Relaxed structures from a DFT study of the reaction Ga-O-H* + AlMe3 → Ga-O-AlMe2* + CH4 (next cycle's ligand exchange; following O-H* + GaMe3 → O-GaMe2* + CH4 and then O-GaMe2* + H2O → O-GaMe(OH)* + CH4 and then O-GaMe(OH)* + H2O → O-Ga(OH)2* + CH4; the grafted Ga is bonded to one O and one OH of the surface) on α-cristobalite SiO2(101) with 4.9 single silanols per nm²

They can include metastable forms, forms that only their symmetry keeps from distorting, and reference structures, such as a clean host or a free molecule. Many lattices were held, and may come from another functional. Learned potentials proposed many of the starting structures, and made any amorphous part.

A slab (1 Al, 2 C, 1 Ga, 22 H, 66 O and 32 Si atoms), relaxed in r2SCAN+rVV10 with the first 40 atoms held:
124
Lattice="12.8567 0 0 -2.0524 12.6918 0 0 0 27.5" pbc="T T F"
H 7.08 2.814 6
H 3.353 5.987 6
H -0.375 9.16 6
H 8.755 12.333 6
H 1.73 0.184 6.474
H 10.859 3.357 6.474
H 7.132 6.53 6.474
H 3.405 9.703 6.474
O 5.86 1.102 7.332
O 2.133 4.275 7.332
O 11.262 7.448 7.332
O 7.535 10.621 7.332
Si 6.589 2.542 7.355
Si 2.862 5.715 7.355
Si -0.866 8.888 7.355
Si 8.264 12.061 7.355
Si 2.254 0.294 7.843
O 9.266 0.518 7.774
Si 11.383 3.467 7.843
O 5.539 3.691 7.774
Si 7.656 6.64 7.843
O 1.812 6.864 7.774
Si 3.929 9.813 7.843
O 10.942 10.037 7.774
O 0 2.816 7.898
O 9.129 5.989 7.898
O 5.402 9.162 7.898
O 1.675 12.335 7.898
Si 5.232 0.017 8.345
O 2.383 1.84 8.29
Si 1.505 3.19 8.345
O 11.512 5.013 8.29
Si 10.634 6.363 8.345
O 7.785 8.186 8.29
Si 6.907 9.536 8.345
O 4.058 11.358 8.29
O 7.806 2.577 8.414
O 4.078 5.75 8.414
O 0.351 8.923 8.414
O 9.48 12.096 8.414
Si 9.107 1.722 8.852
O 10.41 2.675 8.866
Si 5.379 4.897 8.851
O 6.683 5.849 8.864
Si 1.648 8.062 8.852
O 2.954 9.017 8.866
Si 10.779 11.236 8.855
O -0.776 12.194 8.866
O 5.239 0.677 9.819
O 1.548 3.803 9.839
O 10.67 7.003 9.821
O 6.92 10.156 9.837
O 1.434 7.449 10.33
O 10.566 10.66 10.348
O 8.924 1.164 10.36
O 5.183 4.358 10.361
O 9.2 5.357 11.248
O 1.76 11.656 11.184
Si 4.563 0.388 11.253
O 0.059 2.169 11.267
Si 0.873 3.571 11.282
Si 10.005 6.764 11.265
O 5.478 8.501 11.3
Si 6.278 9.905 11.291
O 3.549 1.588 11.643
O -0.119 4.799 11.601
O 8.994 7.98 11.587
O 5.27 11.128 11.633
Si 9.425 1.375 11.887
Si 5.687 4.559 11.887
Si 1.938 7.661 11.855
Si 11.094 10.839 11.873
O -0.293 10.208 12.037
O 10.88 0.733 12.128
O 7.153 3.918 12.081
O 3.403 7.013 12.06
O 2.093 9.228 12.188
O 9.532 2.934 12.296
O 5.801 6.108 12.337
Si 1.25 10.606 12.338
O -1.654 12.406 12.261
O 5.751 0.432 12.361
Si 12.436 1.092 12.387
O 2.018 3.54 12.434
Si 8.69 4.309 12.382
O 11.164 6.763 12.389
Si 4.911 7.463 12.423
O 7.446 9.94 12.412
Si 5.039 12.313 12.697
O 8.366 0.585 12.831
Si 3.387 2.752 12.752
O 4.632 3.754 12.815
Si -0.368 5.909 12.762
O 0.905 6.902 12.843
Si 8.777 9.078 12.76
O 10.057 10.058 12.846
O 1.487 11.279 13.755
O -0.076 1.672 13.871
O 8.991 4.932 13.856
O 5.106 8.13 13.884
H -0.34 2.573 14.096
H 8.686 5.827 14.052
O -0.611 5.143 14.175
O 8.534 8.296 14.169
O 4.67 11.646 14.171
O 3.261 2.069 14.266
H 2.385 1.689 14.448
H 6.543 2.268 14.353
H 4.392 8.594 14.385
H 11.324 5.126 14.464
H 7.624 8.317 14.491
H 5.205 10.919 14.519
Ga 2.769 11.363 15.039
H 6.084 3.721 15.232
C 6.163 2.631 15.315
O 3.444 9.696 15.413
Al 4.494 1.781 15.902
O 4.574 0.058 16.058
H 6.948 2.428 16.053
H 3.088 9.28 16.203
H 3.261 3.698 17.13
H 2.321 2.207 17.236
C 3.341 2.611 17.246
H 3.728 2.427 18.255

A slab (1 Al, 2 C, 1 Ga, 22 H, 66 O and 32 Si atoms), relaxed in r2SCAN+rVV10 with the first 40 atoms held:
124
Lattice="12.8567 0 0 -2.0524 12.6918 0 0 0 27.5" pbc="T T F"
H 7.08 2.814 6
H 3.353 5.987 6
H -0.375 9.16 6
H 8.755 12.333 6
H 1.73 0.184 6.474
H 10.859 3.357 6.474
H 7.132 6.53 6.474
H 3.405 9.703 6.474
O 5.86 1.102 7.332
O 2.133 4.275 7.332
O 11.262 7.448 7.332
O 7.535 10.621 7.332
Si 6.589 2.542 7.355
Si 2.862 5.715 7.355
Si -0.866 8.888 7.355
Si 8.264 12.061 7.355
Si 2.254 0.294 7.843
O 9.266 0.518 7.774
Si 11.383 3.467 7.843
O 5.539 3.691 7.774
Si 7.656 6.64 7.843
O 1.812 6.864 7.774
Si 3.929 9.813 7.843
O 10.942 10.037 7.774
O 0 2.816 7.898
O 9.129 5.989 7.898
O 5.402 9.162 7.898
O 1.675 12.335 7.898
Si 5.232 0.017 8.345
O 2.383 1.84 8.29
Si 1.505 3.19 8.345
O 11.512 5.013 8.29
Si 10.634 6.363 8.345
O 7.785 8.186 8.29
Si 6.907 9.536 8.345
O 4.058 11.358 8.29
O 7.806 2.577 8.414
O 4.078 5.75 8.414
O 0.351 8.923 8.414
O 9.48 12.096 8.414
Si 9.106 1.721 8.855
O 10.41 2.673 8.867
Si 5.378 4.898 8.854
O 6.685 5.846 8.865
Si 1.646 8.062 8.851
O 2.954 9.014 8.867
Si 10.78 11.238 8.852
O -0.775 12.195 8.866
O 5.246 0.673 9.821
O 1.553 3.799 9.84
O 10.67 6.996 9.825
O 6.943 10.145 9.842
O 1.409 7.454 10.328
O 10.57 10.662 10.344
O 8.913 1.166 10.364
O 5.176 4.372 10.367
O 9.248 5.304 11.25
O 1.788 11.62 11.167
Si 4.582 0.356 11.256
O 0.064 2.15 11.254
Si 0.883 3.547 11.282
Si 10.027 6.725 11.272
O 5.535 8.444 11.276
Si 6.311 9.86 11.295
O -0.11 4.77 11.616
O 8.998 7.92 11.617
O 5.282 11.065 11.638
O 3.558 1.542 11.66
Si 1.94 7.644 11.845
Si 9.416 1.344 11.896
Si 5.683 4.551 11.896
Si -1.75 10.84 11.863
O 3.409 6.992 11.994
O -0.283 10.203 12.022
O 10.881 0.71 12.107
O 7.155 3.916 12.063
O 2.096 9.205 12.209
O 9.512 2.893 12.342
Si 1.262 10.591 12.332
O -1.642 12.402 12.266
O 5.772 0.389 12.36
Si 12.432 1.081 12.377
O 2.028 3.504 12.432
Si 8.692 4.285 12.39
O 5.78 6.086 12.393
O 11.193 6.745 12.389
Si 4.902 7.453 12.408
O 7.472 9.897 12.426
Si 5.047 12.248 12.701
O 8.374 0.522 12.835
Si 3.396 2.717 12.756
O 4.643 3.715 12.813
Si -0.348 5.886 12.771
O 0.931 6.869 12.848
Si 8.813 9.045 12.761
O 10.067 10.06 12.829
O 1.49 11.287 13.739
O 5.006 8.212 13.829
O -0.103 1.672 13.861
O 8.968 4.932 13.857
H 8.619 5.813 14.047
H -0.37 2.574 14.077
O 8.644 8.208 14.148
O -0.597 5.127 14.188
O 4.671 11.545 14.162
O 3.268 2.05 14.276
H 6.54 2.286 14.356
H 4.253 8.547 14.367
H 5.107 10.707 14.386
H 2.393 1.67 14.462
H 11.34 5.132 14.483
H 8.317 8.653 14.933
Ga 2.76 11.346 15.039
C 6.165 2.637 15.325
H 6.086 3.728 15.257
O 3.338 9.652 15.436
Al 4.501 1.771 15.904
O 4.602 0.05 16.053
H 6.953 2.421 16.057
H 2.993 9.284 16.254
H 3.2 3.66 17.099
C 3.331 2.582 17.246
H 2.33 2.134 17.257
H 3.734 2.447 18.257

A slab (1 Al, 2 C, 1 Ga, 22 H, 66 O and 32 Si atoms), relaxed in r2SCAN+rVV10 with the first 40 atoms held:
124
Lattice="12.8567 0 0 -2.0524 12.6918 0 0 0 27.5" pbc="T T F"
H 7.08 2.814 6
H 3.353 5.987 6
H -0.375 9.16 6
H 8.755 12.333 6
H 1.73 0.184 6.474
H 10.859 3.357 6.474
H 7.132 6.53 6.474
H 3.405 9.703 6.474
O 5.86 1.102 7.332
O 2.133 4.275 7.332
O 11.262 7.448 7.332
O 7.535 10.621 7.332
Si 6.589 2.542 7.355
Si 2.862 5.715 7.355
Si -0.866 8.888 7.355
Si 8.264 12.061 7.355
Si 2.254 0.294 7.843
O 9.266 0.518 7.774
Si 11.383 3.467 7.843
O 5.539 3.691 7.774
Si 7.656 6.64 7.843
O 1.812 6.864 7.774
Si 3.929 9.813 7.843
O 10.942 10.037 7.774
O 0 2.816 7.898
O 9.129 5.989 7.898
O 5.402 9.162 7.898
O 1.675 12.335 7.898
Si 5.232 0.017 8.345
O 2.383 1.84 8.29
Si 1.505 3.19 8.345
O 11.512 5.013 8.29
Si 10.634 6.363 8.345
O 7.785 8.186 8.29
Si 6.907 9.536 8.345
O 4.058 11.358 8.29
O 7.806 2.577 8.414
O 4.078 5.75 8.414
O 0.351 8.923 8.414
O 9.48 12.096 8.414
Si 9.102 1.719 8.848
O 10.411 2.668 8.869
Si 5.38 4.897 8.856
O 6.684 5.847 8.865
Si 1.646 8.065 8.853
O 2.956 9.014 8.867
Si 10.78 11.239 8.851
O -0.774 12.196 8.866
O 5.288 0.676 9.812
O 10.649 6.999 9.827
O 6.938 10.145 9.84
O 1.553 3.776 9.856
O 8.872 1.134 10.338
O 1.405 7.491 10.342
O 10.578 10.672 10.347
O 5.188 4.359 10.368
O 1.815 11.598 11.12
Si 4.606 0.336 11.225
O 0.075 2.136 11.284
Si 0.911 3.522 11.314
O 9.286 5.275 11.255
Si 10.023 6.718 11.287
O 5.541 8.429 11.274
Si 6.32 9.844 11.298
O 3.561 1.515 11.589
O -0.063 4.751 11.671
O 8.984 7.895 11.667
O 5.276 11.038 11.651
Si 9.404 1.307 11.855
Si 5.695 4.533 11.9
Si 1.937 7.672 11.86
Si -1.75 10.84 11.869
O 10.862 0.636 12.013
O 3.4 7.007 11.992
O -0.27 10.228 12.027
O 7.169 3.912 12.077
O 9.529 2.855 12.28
O 2.1 9.228 12.262
Si 1.272 10.62 12.319
O -1.651 12.4 12.303
O 5.771 0.37 12.354
Si 12.381 1.061 12.357
Si 8.714 4.253 12.386
O 5.764 6.069 12.391
O 11.211 6.744 12.381
Si 4.901 7.442 12.403
O 7.481 9.883 12.419
O 2.06 3.445 12.465
Si 3.437 2.649 12.732
Si 5.048 12.232 12.7
O 8.378 0.503 12.826
O 4.656 3.683 12.81
Si -0.337 5.896 12.787
Si 8.821 9.044 12.808
O 10.082 10.052 12.831
O 0.927 6.902 12.861
O 1.506 11.41 13.692
O 12.528 1.792 13.808
O 5.017 8.176 13.836
O 8.869 4.922 13.852
H 3.129 0.895 14.094
O 3.422 1.825 14.18
H 9.763 5.04 14.201
O -0.694 5.21 14.216
O 4.669 11.555 14.174
O 8.714 8.426 14.294
H 6.668 2.159 14.364
H -0.268 4.372 14.428
H 8.122 7.682 14.437
H 4.264 8.538 14.352
H 5.148 10.754 14.438
H 12.353 1.273 14.597
Ga 2.766 11.351 15.032
H 6.263 3.641 15.217
C 6.293 2.55 15.317
O 3.278 9.638 15.394
Al 4.577 1.779 15.873
O 4.563 0.051 16.048
H 7.061 2.328 16.069
H 2.973 9.289 16.235
H 3.243 3.773 16.813
C 3.416 2.735 17.123
H 2.434 2.257 17.223
H 3.847 2.779 18.13

A slab (1 Al, 2 C, 1 Ga, 22 H, 66 O and 32 Si atoms), relaxed in r2SCAN+rVV10 with the first 40 atoms held:
124
Lattice="12.8567 0 0 -2.0524 12.6918 0 0 0 27.5" pbc="T T F"
H 7.08 2.814 6
H 3.353 5.987 6
H -0.375 9.16 6
H 8.755 12.333 6
H 1.73 0.184 6.474
H 10.859 3.357 6.474
H 7.132 6.53 6.474
H 3.405 9.703 6.474
O 5.86 1.102 7.332
O 2.133 4.275 7.332
O 11.262 7.448 7.332
O 7.535 10.621 7.332
Si 6.589 2.542 7.355
Si 2.862 5.715 7.355
Si -0.866 8.888 7.355
Si 8.264 12.061 7.355
Si 2.254 0.294 7.843
O 9.266 0.518 7.774
Si 11.383 3.467 7.843
O 5.539 3.691 7.774
Si 7.656 6.64 7.843
O 1.812 6.864 7.774
Si 3.929 9.813 7.843
O 10.942 10.037 7.774
O 0 2.816 7.898
O 9.129 5.989 7.898
O 5.402 9.162 7.898
O 1.675 12.335 7.898
Si 5.232 0.017 8.345
O 2.383 1.84 8.29
Si 1.505 3.19 8.345
O 11.512 5.013 8.29
Si 10.634 6.363 8.345
O 7.785 8.186 8.29
Si 6.907 9.536 8.345
O 4.058 11.358 8.29
O 7.806 2.577 8.414
O 4.078 5.75 8.414
O 0.351 8.923 8.414
O 9.48 12.096 8.414
Si 1.646 8.064 8.849
Si 9.109 1.722 8.853
O 10.409 2.679 8.865
Si 5.377 4.892 8.853
O 6.677 5.853 8.868
O 2.958 9.012 8.868
Si 10.78 11.237 8.852
O -0.774 12.192 8.866
O 5.25 0.709 9.801
O 1.548 3.837 9.821
O 10.686 7.02 9.813
O 6.878 10.092 9.869
O 1.422 7.465 10.331
O 10.56 10.661 10.341
O 8.955 1.155 10.363
O 5.192 4.32 10.355
Si 4.587 0.414 11.242
O 0.134 2.151 11.236
O 9.185 5.376 11.189
Si 10.006 6.774 11.246
O 1.853 11.644 11.151
Si 0.905 3.575 11.273
Si 6.34 9.957 11.381
O 3.541 1.572 11.643
O -0.128 4.771 11.61
O 9.003 7.991 11.576
O 5.479 8.594 11.587
O 5.365 11.205 11.707
Si -1.718 10.85 11.846
Si 9.48 1.415 11.878
Si 5.68 4.477 11.889
Si 1.919 7.672 11.855
O 3.387 7.003 12.034
O -0.242 10.222 11.952
O 10.929 0.773 12.148
O 7.173 3.906 12.104
O 9.597 2.987 12.219
O 2.116 9.228 12.213
O -1.605 12.413 12.231
O 5.791 0.501 12.329
Si 8.71 4.331 12.336
O 5.767 6.044 12.322
Si 1.287 10.625 12.302
Si 12.495 1.106 12.381
O 2.066 3.601 12.397
O 11.153 6.748 12.383
O 7.563 9.995 12.43
Si 4.886 7.382 12.45
Si 5.079 12.416 12.731
Si 3.353 2.699 12.807
O 4.662 3.668 12.843
Si -0.379 5.896 12.75
O 0.885 6.906 12.834
Si 8.863 9.08 12.775
O 10.143 10.061 12.846
O 8.405 0.695 12.861
O 1.481 11.337 13.705
O -0.111 1.77 13.844
O 8.912 5.033 13.796
O 4.96 7.777 14.084
H 0.798 1.714 14.183
O 2.989 2.069 14.239
H 9.811 4.992 14.155
O -0.737 5.184 14.17
H 8.746 7.362 14.194
O 8.635 8.32 14.184
O 4.683 11.822 14.221
H -0.326 4.333 14.36
H 5.106 6.969 14.603
H 3.563 1.436 14.744
H 5.312 11.226 14.69
H 6.88 10.404 14.896
Ga 2.759 11.377 14.981
O 3.271 9.83 15.635
O 4.432 0.306 15.701
Al 4.731 8.942 15.759
C 6.388 10.04 15.807
H 7.142 9.363 16.226
H 5.018 0.609 16.398
H 6.324 10.881 16.51
H 5.558 6.697 16.823
H 3.788 6.756 16.776
C 4.69 7.363 16.921
H 4.68 7.669 17.974
